First-principles data

Ti2WCo9 (R3m), neutral Ti-on-Co antisite (site 1 of 3), 36-atom cell by HSE06 -> density of states within about 0.4 eV of the Fermi energy 0.446 states/eV per atom
AgCd3PS6 (Cc) by r2SCAN -> unit cell dimension a 12.37 Å, b-axis lattice constant 7.167 Å, c 12.38 Å
La3AgAu (Cmcm) by PBEsol -> density of states within about 0.4 eV of the Fermi energy 1.074 states/eV per atom, G_Hill 20.19 GPa, Young's modulus (Voigt–Reuss–Hill average) 52.97 GPa, maximum zone-centre vibrational frequency of the computational cell 125.4 cm⁻¹, ΔE_mix vs. I4/mmm La3Au2 and I4/mmm La3Ag2 -0.316 meV/atom, ν_VRH 0.312
SnInY4C2 (11-20) surface (P-6m2), thickness t = 5.4 Å by vdW-DF2 -> density of states within about 0.2 eV of the Fermi energy 0.521 states/eV per atom
AlTiZr2 (110) surface (Fm-3m), thickness t = 4.8 Å by r2SCAN+SOC -> surface energy σ 1.7 J m-2
ScAgTe2O8 (Cmmm), (010) surface, 10.7 Å film by r2SCAN (remark: doubtful: the gap is so narrow that the bands may be crossed or inverted) -> computed E_g 0.1 eV
Fe4VSc (F-43m) by r2SCAN (remark: doubtful) -> unit cell dimension a 6.910 Å
Cd6S5Se (C222) by AM05 -> hole eff. mass (directional harmonic avg.) 0.279 m0
Sc4Rh3Cu (P4/mmm), neutral N interstitial, 32-atom cell by r2SCAN -> density of states within about 0.4 eV of the Fermi energy 0.422 states/eV per atom
Ru2GeSi (110) surface (Fm-3m), thickness t = 6.3 Å by r2SCAN -> E_vac − E_F 4.8 eV
Sn5Te6 (110) surface (C2/m), thickness t = 6.2 Å by WC -> density of states within about 0.2 eV of the Fermi energy 0.473 states/eV per atom
Ga2NiRuCa (I-4m2) by LDA -> density of states within about 0.2 eV of the Fermi energy 0.323 states/eV per atom
AuYSi (P63/mmc), neutral missing silicon atom, supercell size: 24 atoms, reference: pure elements by PET-OMAD-S (machine-learned potential) -> E_form 2.1 eV
NbW3Mo8 (Cmmm), (010) surface, 14.1 Å film by BEEF-vdW -> density of states within about 0.2 eV of the Fermi energy 0.736 states/eV per atom
GaZnCuIr, (100)-oriented film, approx. thickness 10 Å, Li instead of the outermost Cu by HSEsol (remark: doubtful) -> density of states within about 0.2 eV of the Fermi energy 0.258 states/eV per atom
Pb5SnS3Te3 (Cm) by r2SCAN -> unit cell dimension a 23.25 Å, b-axis lattice constant 4.407 Å, c 7.663 Å, theoretical density 7.265 g/cm³, average nearest-neighbor distance ⟨d_NN⟩ 2.894 Å, β angle of the conventional unit cell 108.0 deg
wolframite-type gallium tantalate (010) surface, thickness t = 16.7 Å by HSE06 -> ionization energy 8.7 eV
Ca2MgO3 (Immm), P substituting for O (site 2 of 2), 1 in 15 by LDA (remark: doubtful: it includes the strain energy of another functional's geometry) -> energy of substitution 7.9 eV
Ni4NbTa3 (I4mm) by r2SCAN -> enthalpy of formation -0.2 eV atom⁻¹
Ni5Pt3GeSi3 (Pm) by OFR2 -> density of states within about 0.4 eV of the Fermi energy 0.243 states/eV per atom
Ba4SiGeTe8 (Pm) by HSE06 -> ΔE_mix vs. P21/m Ba2SiTe4 and P21/m Ba2GeTe4 0.466 meV/atom
Ag2AuGaF6 (C2/m), (010) surface, 12.8 Å film by HSE06 -> ionization energy 7.5 eV
SrCuO2 (Cmcm), Na substituting for Sr, 1 in 8 by N12 -> density of states within about 0.4 eV of the Fermi energy 0.177 states/eV per atom
LiMgPdSn-type SnCoFeTi (110) surface, thickness t = 6.3 Å by r2SCAN (remark: doubtful) -> computed E_g 0.0 eV
NbSe2 (P63/mmc) by TM -> density of states within about 0.4 eV of the Fermi energy 0.626 states/eV per atom
V4C3Si (P63/mmc) by optB88-vdW -> density of states within about 0.4 eV of the Fermi energy 0.636 states/eV per atom
HfAl6MgN8 (C2/m), gallium on the aluminum site (site 1 of 3), 1 of 12 replaced by PET-MAD-S 1.6+D3(BJ) (machine-learned potential) -> energy of substitution 2.6 eV
MnLi2TeO6 (100) surface (C2), thickness t = 9.5 Å by HISS -> magnetic moment per atom 0.3 μB/atom
In3AlGaSbAs4 (Cm) by MACE-MPA-0+D3(BJ) (machine-learned potential) -> G_Hill 22.87 GPa, Young's modulus (Voigt–Reuss–Hill average) 60.69 GPa, maximum zone-centre vibrational frequency of the computational cell 339.0 cm⁻¹, ΔE_mix vs. Cm In3Ga2SbAs4 and Cm In3Al2SbAs4 -3.445 meV/atom, ν_VRH 0.327, empirically predicted hardness H_V 3.453 GPa
tellurium (P3121), tin at a substitutional site, 1 of 27 replaced by r2SCAN -> unit cell dimension a 4.575 Å, c 5.818 Å, average nearest-neighbor distance at the 2-coordinate dopant site 2.963 Å, relative change in mean atomic volume -3.662 %
A15 PdTi3, copper on the palladium site, 1 of 8 replaced by HSE06 -> energy of substitution 1.5 eV
NiSb2O6 (P42/mnm), (100) surface, 9.3 Å film by HISS -> magnetic moment per atom 0.2 μB/atom